Calculated properties

hybrid DFT (HSE06) gives Mo2WN (P63/mmc) a near-Fermi-level density of states (DOS, window half-width ≈ 0.2 eV) of 0.466 states/eV per atom.

hybrid DFT (HSE06) gives ScRhSnAl4 (P4/mmm) (-1% biaxial strain in the (100) plane) a near-Fermi-level density of states (DOS, window half-width ≈ 0.2 eV) of 0.252 states/eV per atom, an E(ε) − E(0) of 2.528 meV atom⁻¹ and an average in-plane stress (tensile positive) of -2.334 GPa.

hybrid DFT (HSE06) gives Ba2TaO4 (I4/mmm) (+1.6% strain along the [001] axis, no transverse cell relaxation) a near-Fermi-level density of states (DOS, window half-width ≈ 0.2 eV) of 0.262 states/eV per atom, an E(ε) − E(0) of 2.382 meV atom⁻¹ and a uniaxial stress (tension positive) of 2.960 GPa.

DFT (LDA) predicts that RuCuZn2 (P4/mmm) has a near-Fermi-level density of states (DOS, window half-width ≈ 0.2 eV) of 0.388 states/eV per atom and an average band velocity magnitude at EF of 4.573 10⁵ m/s.